DFT results

[r2SCAN+rVV10 on rev-vdW-DF2 geometries] Al(111) (clean surface), ordered monolayer of the amine C12H27N (R-NH2 → RNH2*, R = dodecyl), 1-molecule cell, 4.84 molecules/nm² (remark: not checked against measurements): Φ_bare = 4.21 eV